With r2SCAN, we obtain for Pd hopping along the Cu/TiN coincidence interface (Cu(111) ∥ TiN(111), Ti-terminated) (lattices matched 4:3 by surface cells, in-plane rotation 30°, TiN lattice strained to fit by -2.4% and -2.4%) (remark: this method missed its lab check; an idealized interface; may depend on the cell's width) an energy of the Pd interstitial or interstitialcy above the most stable state of Pd there of 3.28 eV.